Calculated properties

PBEsol run on Zn4SiS6 (space group Cc) finished: formation energy = -0.7 eV per atom